First-principles data

Q: What does r²SCAN give for the ytterbium ruthenium boride YbRu4B4 (No. 142)?
A: The average Bader volume of Yb is 13.3 Å³, the average Bader volume of Ru is 14.6 Å³ and the average Bader volume of B is 7.8 Å³.

Task: estimate the r2SCAN+rVV10 shifted to the HSE06 gap result for C2H6O2N4 (P21/c).
Answer: refractive index n (λ → ∞) 1.74, ε∞ 3.03, real part of the complex refractive index at 589 nm 1.78, static electronic birefringence 0.336, birefringence Δn at 589 nm 0.377 and Abbe coefficient 24

Q: What does r²SCAN give for the Sr-Ni-Ga compound SrNiGa6 (No. 123)?
A: The unscreened Drude ħω_p is 5.54 eV, the smallest principal value of unscreened ħω_p is 3.98 eV, the first (lowest) plasmon energy is 13.93 eV, the localised surface plasmon Q factor (−ε1/ε2) for 633 nm light is 0.06, the solar-weighted absorptance of an optically thick sample is 37 % and the VLT (10 nm film) is 23 %.

Q: What does r2SCAN+rVV10 give for Rb2VTeSe2 (C2/m)?
A: The electron m* at 20° relative to the a–b plane normal is 1.6 mₑ, the effective electron mass at 2° to the [10−1] direction is 3.2 mₑ and the effective electron mass in the b direction is 5.3 mₑ.